r2SCAN molecular dynamics predicts that one impact of a neutral 5 eV Cl atom on clean (111)-oriented copper surface (normal incidence, aim line 0.71 Å off one topmost Cu and 1.90 Å off a second topmost Cu, 0 K, frame of greatest force on the projectile) (remark: one trajectory, not a mean) has a force felt by the impacting particle of 24.7 eV/Å, a distance between the projectile and the nearest Cu atom of 1.60 Å and a signed depth of the projectile from the uppermost host atom (positive downward) of -1.36 Å.

r2SCAN molecular dynamics predicts that one impact of a neutral 35 eV Ar atom on restructured a-Si3N4 with NH2 and NH (normal incidence, impact line 1.12 Å from a N atom 4.2 Å below the top and 0.41 Å from a Si atom 5.2 Å below the top, slab at 0 K, at peak force on the projectile) (remark: one trajectory, not a mean; a learned potential made the glass) has a force felt by the impacting particle of 27.4 eV/Å, a distance between the projectile and the nearest Si atom of 1.63 Å, a signed depth of the projectile from the uppermost host atom (positive downward) of 3.89 Å and a kinetic energy (KE) of the impinging particle of 11.37 eV.